Calculated properties

1. Pb₂PtF₈ in C2/m: r²SCAN energy offset between the first and second valence bands 0.23 eV
2. Rb₆MgS₄ in P6₃mc: r2SCAN+rVV10 energy offset between the first and second valence bands 0.07 eV
3. Sr₃TaP₃O in Pnma: r2SCAN+rVV10 energy offset between the first and second valence bands 0.00 eV
4. K₄Pa₃TaN₈ in R3̄m: r²SCAN energy offset between the first and second valence bands 0.00 eV
5. ZnIn2S4 in P63mc: r2SCAN+rVV10 energy offset between the first and second valence bands 0.00 eV
6. Na2S2O5 in P21/c: r²SCAN energy offset between the first and second valence bands 0.00 eV
7. GaNbF6 in P312: r²SCAN energy offset between the first and second valence bands 2.63 eV
8. Tl₂CeAg₂Se₄ in C2/m: r2SCAN+rVV10 energy offset between the first and second valence bands 0.09 eV
9. CsRbLi4Sb2 in Pmm2: r2SCAN+rVV10 energy offset between the first and second valence bands 0.30 eV
10. K₂NaTcO₄ in I4̄: r²SCAN energy offset between the first and second valence bands 2.67 eV
11. Fr₅AgO₂Te in P4/mmm: r2SCAN+rVV10 energy offset between the first and second valence bands 0.00 eV
12. Pt₂In₁₄Ga₃O₈F₁₅ in R3̄: r²SCAN energy offset between the first and second valence bands 0.00 eV
13. yttrium aluminium monoclinic (Y₄Al₂O₉): r²SCAN energy offset between the first and second valence bands 0.00 eV
14. C₈H₉I₃O₂Te in P1̄: r2SCAN+rVV10 energy offset between the first and second valence bands 0.11 eV
15. C12H10N2O3 in P-1: r2SCAN+rVV10 energy offset between the first and second valence bands 0.12 eV
16. Cs₆H₅I in C2/m: r2SCAN+rVV10 energy offset between the first and second valence bands 0.03 eV
17. RbB₃H₈ in Cmcm: r²SCAN energy offset between the first and second valence bands 0.00 eV
18. Li₂CeSnCl₈ in P1̄: r2SCAN+rVV10 energy offset between the first and second valence bands 1.17 eV
19. Zn2Sn3O8 in C2/m: r²SCAN energy offset between the first and second valence bands 0.08 eV
20. K2Tl2CdCl6 in C2/m: r2SCAN+rVV10 energy offset between the first and second valence bands 0.24 eV
21. BaYCuTeS₂ in Cmcm: r2SCAN+rVV10 energy offset between the first and second valence bands 0.20 eV
22. CsBr₂F₁₁ in I4/mcm: r²SCAN energy offset between the first and second valence bands 0.00 eV
23. K₂UOS₃ in Immm: r2SCAN+rVV10 energy offset between the first and second valence bands 0.41 eV
24. Sc₃SbO₇ in Cmcm: r²SCAN energy offset between the first and second valence bands 0.24 eV